Calculations on the gas-phase reaction Te(SiMe3)2 → Te(SiMe3) + SiMe3 with a collision-limit estimate on ωB97M(2)//PBE0-D3(BJ) (remark: not checked against measurements; spin-orbit coupling is treated only roughly) yield a log10 k$_∞$ (s⁻¹), upper bound, 200 °C of -13.1, a log10 k$_∞$ (s⁻¹), upper bound, 300 °C of -7.4 and a log10 k$_∞$ (s⁻¹), upper bound, 400 °C of -3.4.
With rev-vdW-DF2, we obtain for CH$_3$N(CH$_2$)CH$_3$* on Al-terminated RuAl(100) an adsorbate net charge from Bader charge analysis of -0.89 e, a ΔΦ (after minus before adsorption) at one adsorbate per 1.07 nm² of -0.43 eV and an ω$_{max}$ of the adsorbate (harmonic) of 3004 cm-1.
Calculations on a gallium dangling bond back-bonded to three nitrogen atoms near the interface of SiO$_2$ on polar GaN faces (0.7 Å into the GaN from interface 1, the Ga face, (0001), of GaN against SiO2, total charge 0, reaction: among the atoms of Ga• + HF, a step that breaks Ga-O, Ga-F, Ga-O and O-H and forms Ga-F and H-H) with HSE (remark: one path at one site in one model; an end point may not be fully relaxed; may include a change elsewhere in the stack; not checked against measurements) yield a final-state energy, E$_{FS}$, with the bare neutral dangling bond and HF in the gas phase as the energy zero of -0.59 eV and a reaction energy at infinite separation of reactants and products of 0.66 eV.
With r²SCAN, we obtain for an O atom (bonded to 2 In and 1 Zn at 1.94 to 2.23 Å) in InGaZnO$_4$ (amorphous, low density, 5.24 g/cm³) (no defects, quench #4) (remark: such values missed their lab check; a learned potential made the glass) a ¹⁷O C_Q of 4.47 MHz and a quadrupolar asymmetry parameter η$_Q$ of 0.78.
With r²SCAN, we obtain for CdTe (cadmium(II) telluride) (F$\bar{4}$3m) (tensile loading in the [111] direction, uniaxial stress state) a relative change in volume ΔV/V$_0$ under 1% tensile strain of 0.4 %, a relative change in volume ΔV/V$_0$ under 2.5% tensile strain of 1.1 %, a relative change in volume ΔV/V$_0$ under 5% tensile strain of 2.2 %, a relative change in volume ΔV/V$_0$ under 7.5% tensile strain of 3.4 %, a relative change in volume ΔV/V$_0$ under 10% tensile strain of 4.8 % and a relative change in volume ΔV/V$_0$ under 12.5% tensile strain of 6.3 %.
Calculations on substitutional F at the Co site 0.2 Å below the Al/Co-terminated CoAl(110) surface (F does not stay on-site when relaxed) with rev-vdW-DF2 (remark: run without spin, though it may be magnetic) yield a vertical position of F above the clean surface's outermost atoms of 1.18 Å, an off-site displacement of F of 2.23 Å, a shortest F–Al distance of 1.77 Å, a shortest F–Co distance of 2.08 Å, a net Bader charge of F of -0.84 e and a greatest distance moved by a host atom of 0.13 Å.
With optB88-vdW//rev-vdW-DF2, we obtain for the reaction Mo((CH3)3CNH)((CH3)3CN)(NH2)* → Mo((CH3)3CNH)((CH3)3CN)(NH)* + H* on Mo/N-terminated β-Mo2N(001) (remark: the same calculation in rev-vdW-DF2 missed its lab check; the program warned about an electronic state) an energy barrier for the surface reaction from the adsorbed initial state of 1.18 eV.
Calculations on a vacuum-separated HfO$_2$ (110) slab containing 8 cation planes and constructed from the non-centrosymmetric orthorhombic structure (space group Pca2_1) ([001] polar axis, added O coverage of 3 per 36 Å² on each face, bound as peroxide) with one-shot HSE06 on r2SCAN+rVV10 orbitals and geometries (remark: not checked against measurements; the k-mesh can miss a band edge) yield a depth of the bulk conduction band minimum below the higher of the two surface vacuum levels of 3.19 eV and an E$_{vac}$ − E$_{CBM}$(bulk) at the face with the lower vacuum level of 2.74 eV.
Calculations on substitutional Y (Mo site) at the 1/2⟨111⟩ dislocation of edge character in Mo (molybdenum) (Im$\bar{3}$m) (dislocation with b = 1/2⟨111⟩ lying along ⟨112⟩ in the (110) slip plane, defect–image distance 7.7 Å along the line) with r2SCAN on PBEsol geometries (remark: this method missed its lab check in other metals) yield a defect–dislocation interaction energy, with attraction counted as positive of 1.91 eV.
Calculations on the etch step (*C)3SiH + H2O(g) + H2O(g) → (*C)3Si(OH) + H2(g) + H2O(g) (H2O replacing H, with a second H2O as the proton's relay) on hydrogen-terminated 4H-SiC(0001) with one Si-H bond per top-layer Si atom (0.98 nm² supercell) with transition-state theory on r2SCAN+rVV10 (remark: this method missed its lab check on barriers; on the hexagonally stacked one of this polytype's two terraces) yield a common logarithm of the rate coefficient in s⁻¹ for crossing the barrier from the adsorbed state at 25 °C of -10.3, a common logarithm of the rate coefficient in s⁻¹ for crossing the barrier from the adsorbed state at 250 °C of -2.4 and a common logarithm of the rate coefficient in s⁻¹ for crossing the barrier from the adsorbed state at 600 °C of 1.7.
Calculations on the reaction Cl* + H* → HCl(g) (recombinative desorption) at two neighbouring rebonded atoms at a step's foot (Si-Cl and Ge-H) on otherwise Cl-saturated Si(001)(2×1) containing rebonded SB steps (surface cell area 4.73 nm²) with HSE06-D3(BJ)//r2SCAN+rVV10 with a ωB97M-V cluster correction (remark: not checked against measurements) yield an energy change of reaction up to the adsorbed products of 2.38 eV.
Calculations on a substrate-free layer, 4.04 nm thick, parallel to the (111) plane of NiSi$_2$ (nickel disilicide) (Fm$\bar{3}$m) (39 atomic planes, Si termination top and bottom, bulk-truncated d$_{12}$(Si–Ni) = 0.78 Å, 300 K, I ∥ [1$\bar{2}$1]) with RPBE on rescaled r2SCAN geometries (remark: not checked against measurements) yield a Sharvin conductance per unit width of 27.2 G₀/nm, a ballistic conductance per unit cross-sectional area of 0.512 ×10¹⁵ S/m², a Sharvin conductance per unit area relative to the bulk value of 0.825 and a bulk-normalized conductivity (CRTA, same τ as bulk) of 0.671.
With rev-vdW-DF2, we obtain for B2* on Si-terminated TaSi$_2$(10$\bar{1}$2) an adsorbate net charge from Bader charge analysis of -1.99 e, a ΔΦ (after minus before adsorption) at one adsorbate per 1.53 nm² of 0.01 eV and an ω$_{max}$ of the adsorbate (harmonic) of 1109 cm-1.
With HSE06 on r2SCAN geometries, we obtain for Te substituting for Si at the 30° Shockley partial in Si (elemental silicon) (Fd$\bar{3}$m) (Burgers vector 1/6⟨112⟩, line along ⟨110⟩, glide plane (111), core structure: glide set, with its core atoms paired along the line, one defect per 15.4 Å of line) (remark: the same calculation in r2SCAN missed its lab check) a defect–dislocation interaction energy at E$_F$ = E$_g$/2 above the VBM, attraction counted as positive, charge +1 at the core and +2 in bulk of 0.41 eV, an E$_b$ to the dislocation (q = +2, E$_b$ > 0 attractive) of 0.27 eV, an E$_b$ to the dislocation (q = +1, E$_b$ > 0 attractive) of 0.60 eV and an E$_b$ to the dislocation (q = 0, E$_b$ > 0 attractive) of 1.01 eV.
With PW6B95-D3(BJ)//ωB97X-D3(BJ), we obtain for the Ga(C$_2$H$_5$)(CH$_3$)$_2$···Zn(C$_2$H$_5$)(CH$_3$) product complex formed by gas-phase ligand exchange between Ga(CH$_3$)$_3$ and Zn(C$_2$H$_5$)$_2$ (total electron spin 0) (remark: not checked against measurements) an enthalpy at 298 K with respect to the infinitely separated reactants of -31.8 kJ/mol.
With LC-ωPBE-D3(BJ)/SMD//B3LYP-D4, we obtain for aqueous-phase scission of the silicon–nitrogen bond in Si(NH$_2$)$_3$-NHCH$_3$ (a molecular model for SiCN) by the OH⁻ ion (1 M etchant, 3 more waters treated explicitly, associative channel) (remark: this method missed its lab check; ωB97M-V's Si-N barriers are far below those from measured etch rates) a free energy of activation ΔG$_{act}$ (25 °C, max. rise from reactants or any prior minimum) of 82.6 kJ/mol and a base-10 logarithm of the per-bond Eyring rate in s⁻¹ at 25 °C and an etchant concentration of 1 mol L⁻¹ of -1.7.